Computed values

CuGaI4 [P2/m, monoclinic] was studied in r2SCAN+D3(BJ), where its mean I-site bond distance (CN = 3) equals 2.816 Å.